Calculated properties

A (0 1 0)-oriented surface of GeZrO<sub>4</sub> (space group Cmmm) (13.4 Å thick film) was studied in r2SCAN+rVV10 (remark: doubtful: it includes the strain energy of another functional's geometry), where its surface energy equals 1.42 J/m^2.

The (010) surface of In3NPAs (space group Cm) (8.1 Å film) was studied in MACE-MPA-0+D3(BJ) (machine-learned potential), where its surface energy equals 0.73 J/m^2.

Within rSCAN, the (11-20) surface of BeTiB (space group P-6m2) (9.8 Å film) (remark: doubtful: it includes the strain energy of another functional's geometry) is found to have a surface energy of 3.40 J/m^2.

A (0 1 0)-oriented surface of InAlB<sub>2</sub>Sb<sub>4</sub> (space group Cm) (6.1 Å thick film) was studied in DFT-PBEsol, where its surface energy equals 0.30 J/m^2.

A (0 0 1)-oriented surface of ordered Hf<sub>0.5</sub>Zr<sub>0.5</sub>O<sub>2</sub> (space group P2<sub>1</sub>) (10.5 Å thick film) was studied in PW91 (remark: doubtful: it includes the strain energy of another functional's geometry), where its surface energy equals 2.44 J/m^2.

A (0 0 1)-oriented surface of B19 MoIr (space group Pmma) (9.7 Å thick film) was studied in DFT-PBE, where its surface energy equals 2.44 J/m^2.

Within RPBE, a (0 1 0)-oriented surface of indium gallium aluminum arsenide InGaAlAs<sub>3</sub> (space group Imm2) (10.4 Å thick film) (remark: doubtful: it includes the strain energy of another functional's geometry) is found to have a surface energy of 0.46 J/m^2.

Within MACE-MPA-0 (machine-learned potential), a (0 0 1)-oriented surface of titanium nickel silicide TiNiSi (space group P4/nmm) (6.2 Å thick film) is found to have a surface energy of 1.91 J/m^2.

Within DFT (LDA), a (11-20)-oriented surface of ordered ZnS<sub>0.6</sub>Se<sub>0.4</sub> (space group R3m) (5.8 Å thick film) (remark: doubtful: it includes the strain energy of another functional's geometry) is found to have a surface energy of 0.69 J/m^2.

A (11-20)-oriented surface of Li<sub>3</sub>LaCSe (space group P3m1) (10.1 Å thick film) was studied in AM05 (remark: doubtful: it includes the strain energy of another functional's geometry), where its surface energy equals 0.74 J/m^2.

A (11-20)-oriented surface of Hg<sub>2</sub>ZnS<sub>2</sub>Se (space group P3m1) (10.4 Å thick film) was studied in PBE+D3(BJ) (remark: doubtful: it includes the strain energy of another functional's geometry), where its surface energy equals 0.31 J/m^2.

Within PBEsol+D3(BJ), a (10-10)-oriented surface of 2H-AlN (10.8 Å thick film) (remark: doubtful: it includes the strain energy of another functional's geometry) is found to have a surface energy of 2.78 J/m^2.

A (11-20)-oriented surface of InGaPSb (space group P3m1) (6.4 Å thick film) was studied in SevenNet-l3i5 (machine-learned potential), where its surface energy equals 0.26 J/m^2.

A (11-20)-oriented surface of GaAlNAs (space group P3m1) (5.3 Å thick film) was studied in PET-OMat-S (machine-learned potential), where its surface energy equals 0.29 J/m^2.

Within MACE-MPA-0 (machine-learned potential), a (1 1 0)-oriented surface of cesium nickel oxide Cs<sub>2</sub>NiO<sub>2</sub> (space group I4/mmm) (6.2 Å thick film) is found to have a surface energy of 0.12 J/m^2.

The (100) surface of monoclinic GaAlO3 (space group C2/m) (11.8 Å film) was studied in PET-OMat-S+D3(BJ) (machine-learned potential), where its surface energy equals 0.72 J/m^2.